First-principles data

## K2CuCoH6 (P-3m1), (11-20) surface, 8.3 Å film
LDA results
ionization potential: 3.53 eV

## SnCu₂Te₃(010) surface (#44), 6.4 Å film
HSE06 results
ionization potential: 5.16 eV

## CaSiN2 (I-42d), (110) surface, 9.2 Å film
LDA results
ionization potential: 4.42 eV

## AlCdAsSe(11-20) surface (#160), 6.2 Å film
r2SCAN results
ionization potential: 5.63 eV

## RbGdO2 (R-3m), (11-20) surface, 7.0 Å film
HISS results
ionization potential: 4.46 eV

## RhKSe₂(10-10) surface (#164), 13.2 Å film
LAK results
ionization potential: 3.97 eV

## Ba₄PI₅(100) surface (#12), 10.1 Å film
LDA results
ionization potential: 4.92 eV

## Al₃GaAs₃Sb(11-20) surface (#156), 6.1 Å film
MS-PBEl results
ionization potential: 5.27 eV

## AuRbCsP(010) surface (#40), 19.0 Å film
r2SCAN results
ionization potential: 1.95 eV

## AcOH(10-10) surface (#166), 3.6 Å film
LDA results
ionization potential: 4.94 eV

## AuSnInSe3 (Cmcm), (010) surface, 13.9 Å film
r2SCAN+D3(BJ)-ATM results
ionization potential: 5.09 eV

## SnRa₂(111) surface (#225), 19.6 Å film
HSE06 results
ionization potential: 2.16 eV

## Cd₄PbTe₅(100) surface (#44), 9.2 Å film
HSE12 results
ionization potential: 5.47 eV

## BiSe₂ (bismuth diselenide) (#12), two-dimensional crystal, 2 layers
LDA results
ionization potential: 5.11 eV

## IrPTe(001) surface (#198), 12.0 Å film
LDA results
ionization potential: 5.16 eV

## MgCd4O5 (I-4), (100) surface, 7.8 Å film
HSE06 results
ionization potential: 6.20 eV

## HfSnSSe3 (Pm), sheet, 1 layer
r2SCAN+D3(BJ) results
ionization potential: 6.24 eV

## Al₄CO₄ (aluminum tetraoxycarbide) (#36), (110) facet, 9.6 Å film
rSCAN results
ionization potential: 4.21 eV

## K2Ag2GeSe4 (Fddd), (001) surface, 10.7 Å film
LDA results
ionization potential: 5.03 eV

## GaAlNAs (Pmn21), (100) surface, 8.7 Å film
PBEsol+D3 results
ionization potential: 5.13 eV

## AgAlS₂ (silver aluminum sulfide) (#33), (100) facet, 9.9 Å film
optB88-vdW results
ionization potential: 6.08 eV

## TiHf₂Se₆, neutral antisite Hf on the Ti sublattice in a sheet, 36-atom cell
optB86b-vdW results
ionization potential: 5.57 eV

## AuEuAs(11-20) surface (#194), 4.4 Å film
HISS results
ionization potential: 4.41 eV

## AgMgRbTe₂, thin (100)-oriented layer, about 9 Å thick
r2SCAN results
ionization potential: 4.32 eV

## SrNiO₃ (strontium nickelate) (#186), (10-10) facet, 9.3 Å film
LDA+U results
ionization potential: 4.29 eV

## TaCaNO₂(100) surface (#140), 5.4 Å film
HSEsol results
ionization potential: 5.86 eV

## AlGaIn₃Sb₅(100) surface (#44), 6.8 Å film
HISS results
ionization potential: 5.15 eV

## wolframite-type MgMoO4 (P2/c), (110) surface, 10.9 Å film
r2SCAN+rVV10 results
ionization potential: 7.59 eV

## ordered In₀.₈Ga₀.₂N(100) surface (#44), 5.2 Å film
HSE06 results
ionization potential: 5.63 eV

## Cu₂O (cuprous oxide) (#63), (100) facet, 7.4 Å film
vdW-DF3-opt2 results
ionization potential: 5.59 eV
experimental value: Cu2O (Pn-3m): ionisation energy = 5.15 eV (photoemission threshold)

## KBS₂ (potassium metathioborate) (#167), (11-20) facet, 7.8 Å film
HSE12s results
ionization potential: 4.77 eV

## CrCu₂Se₄, two-dimensional crystal
r2SCAN+rVV10 results
ionization potential: 5.10 eV